With r2SCAN+rVV10, we obtain for the tetragonal MoSi2(001)/orthorhombic YCuS2(100) interface a shortest interatomic distance across the interface of 2.21 Å and an interface dipole of -0.0488 eV.
With r2SCAN+rVV10, we obtain for the (001) face of CuAu-I ordered In0.5Ga0.5As in P-4m2 a specific surface energy of 0.90 J/m^2.
With r2SCAN+rVV10, we obtain for the CsCl-type PrCd(100)/ZrSi2-type HfGe2(010) interface a W_sep of 3.43 J/m^2, a shortest interatomic distance across the interface of 3.08 Å and a ΔΦ (PrCd relative to HfGe2) of -2.20 eV.
Calculations on Cu2MoO5 in C2/m with HSE06 hybrid DFT yield a computed band gap E_g of 3.07 eV.
With r2SCAN+rVV10, we obtain for Pmc21 AlInN2(110) [wurtzite (10-10)] on R-3m Ba2NF(01-12) a W_sep of 1.00 J/m^2, a shortest interatomic distance across the interface of 2.15 Å and an interface dipole of 2.13 eV.
With HSE06 + spin-orbit coupling, we obtain for In0.5Ga0.5P/In0.1875Al0.25Ga0.5625As0.125P0.875 on GaAs(001) a conduction band offset E_c(In0.1875Al0.25Ga0.5625As0.125P0.875) − E_c(In0.5Ga0.5P) of 0.00582 eV, a valence band offset E_v(In0.5Ga0.5P) − E_v(In0.1875Al0.25Ga0.5625As0.125P0.875) of -0.0177 eV, a computed E_g(In0.5Ga0.5P) of 1.94 eV and a computed E_g(In0.1875Al0.25Ga0.5625As0.125P0.875) of 1.93 eV.
Calculations on the Re/BP(001) interface with r2SCAN meta-GGA yield an interfacial energy σ of 1.72 J/m^2.
Calculations on the cubic TiN(100)/defect chalcopyrite ZnAl2Te4(100) interface with r2SCAN+rVV10 (remark: this method failed a lab check: work of separation) yield a W_sep of 0.436 J/m^2.
With r2SCAN+rVV10 with HSE06 band edges, we obtain for tetragonal CdZnTe2(100) [zincblende (110)] with a cubic TiW(110) [bcc (110)] overlayer, fit 4 (remark: this method failed a lab check: a barrier's change between two metals on one substrate) an n-type SBH of 0.164 eV and a p-type SBH of 1.37 eV.
Calculations on the orthorhombic Ca2Ge(011)/monoclinic SrBi2O4(100) heterojunction with r2SCAN+rVV10 with HSE06 band edges yield a valence band offset E_v(Ca2Ge) − E_v(SrBi2O4) of 3.43 eV and a conduction band offset E_c(Ca2Ge) − E_c(SrBi2O4) of 0.586 eV.
Calculations on the orthorhombic GeSe(001)/cubic BaO(100) interface, fit 2 with r2SCAN+rVV10 yield a W_sep of 0.421 J/m^2, a shortest interatomic distance across the interface of 1.79 Å and an interface dipole of 1.81 eV.
With r2SCAN meta-GGA, we obtain for Li2AlF5 in Cmcm a computed band gap E_g of 8.59 eV.
With r2SCAN+rVV10, we obtain for Im-3m Ta(111) on R-3m CaGa2As2(10-14) (remark: this method failed a lab check: work of separation) a W_sep of 2.59 J/m^2.
Calculations on Cmcm AgCuS(010) on Fd-3m Si(110) with r2SCAN+rVV10 with HSE06 band edges yield a valence band offset E_v(AgCuS) − E_v(Si) of -0.287 eV and a conduction band offset E_c(AgCuS) − E_c(Si) of -0.274 eV.
With r2SCAN+rVV10 with HSE06 band edges, we obtain for the hexagonal LiO(11-20)/tetragonal CuAlSe2(110) heterojunction, fit 2 a valence band offset E_v(LiO) − E_v(CuAlSe2) of -0.720 eV and a conduction band offset E_c(LiO) − E_c(CuAlSe2) of 1.33 eV.
Calculations on Fm-3m SrO(100) on Cmc21 Y3GaO6(110) with r2SCAN+rVV10 yield a W_sep of 1.12 J/m^2, a shortest interatomic distance across the interface of 2.23 Å and an interface dipole of -0.615 eV.
Calculations on Fm-3m Ag(100) on Fm-3m KF(100) with r2SCAN+rVV10 (remark: this method failed a lab check: work of separation) yield a W_sep of 0.318 J/m^2.
Calculations on Pm-3m ScPt(110) on Fm-3m KH(100), fit 2 with r2SCAN+rVV10 with HSE06 band edges (remark: this method failed a lab check: a barrier's change between two metals on one substrate) yield an n-type SBH of 0.897 eV and a p-type SBH of 3.61 eV.
With r2SCAN+rVV10 with HSE06 band edges, we obtain for the cubic Mg2Ge(110)/hexagonal MoTe2(0001) heterojunction, fit 2 a valence band offset E_v(Mg2Ge) − E_v(MoTe2) of 0.967 eV and a conduction band offset E_c(Mg2Ge) − E_c(MoTe2) of 0.180 eV.
With r2SCAN+rVV10, we obtain for the L10 MnPt(001)/cubic CuBr(100) interface (remark: this method failed a lab check: work of separation) a W_sep of 1.61 J/m^2.
Calculations on Co(0001) on SrO(110) (rock salt structure) with r2SCAN+rVV10 yield an interfacial distance of 2.46 Å.
With r2SCAN+rVV10 with HSE06 band edges, we obtain for P63/mmc Ti2AlC(0001) on R-3c AlF3(0001) (remark: this method failed a lab check: a barrier's change between two metals on one substrate) an n-type SBH of 2.08 eV and a p-type SBH of 8.67 eV.
With r2SCAN+rVV10, we obtain for the pyrochlore Bi2Ir2O7(111)/trigonal MgBr2(0001) interface (remark: this method failed a lab check: work of separation) a W_sep of 0.358 J/m^2.
With r2SCAN+rVV10, we obtain for P-3m1 SrMg2N2(10-11) on P-3m1 SrMg2As2(10-11) a W_sep of 0.899 J/m^2, a shortest interatomic distance across the interface of 2.15 Å and an interface dipole of -0.630 eV.
Calculations on Pbcm TlF(001) on F-43m InP(110) with r2SCAN+rVV10 yield a W_sep of 0.579 J/m^2, a shortest interatomic distance across the interface of 2.14 Å and an interface dipole of -1.09 eV.
With r2SCAN+rVV10, we obtain for Sc4GaTe3 in P2/c a modulus of elasticity in shear of 41 GPa and a Young's modulus E of 101 GPa.
With r2SCAN+rVV10, we obtain for the trigonal MgCl2(0001)/rhombohedral RbLaO2(0001) interface a W_sep of 0.142 J/m^2, a shortest interatomic distance across the interface of 3.58 Å and an interface dipole of 0.340 eV.
Calculations on Pb(111) on a La-ended La2SiO5(010) substrate with r2SCAN+rVV10 yield an interfacial distance of 2.89 Å.
With r2SCAN+rVV10, we obtain for the trigonal Te(10-10)/cubic K2PtCl6(111) interface a W_sep of 0.229 J/m^2, a shortest interatomic distance across the interface of 3.37 Å and an interface dipole of -0.155 eV.
With r2SCAN+rVV10, we obtain for the trigonal SnSe2(0001)/cubic Si(110) interface, fit 4 a W_sep of 1.04 J/m^2, a shortest interatomic distance across the interface of 2.28 Å and an interface dipole of 0.553 eV.
Calculations on ML PtSe2 in contact with In(101) with r2SCAN+rVV10 yield a rigid work of separation of 0.556 J/m^2, an interlayer distance of 2.87 Å, a work function Φ of the contact of 3.88 eV and a vacuum level shift on adding the 2D layer of 0.809 eV.
Calculations on GaAs/In0.25Al0.125Ga0.625As0.875Sb0.125 on GaAs(001) with HSE06 + spin-orbit coupling yield a conduction band offset E_c(In0.25Al0.125Ga0.625As0.875Sb0.125) − E_c(GaAs) of -0.111 eV, a valence band offset E_v(GaAs) − E_v(In0.25Al0.125Ga0.625As0.875Sb0.125) of -0.241 eV, a computed E_g(GaAs) of 1.30 eV and a computed E_g(In0.25Al0.125Ga0.625As0.875Sb0.125) of 0.952 eV.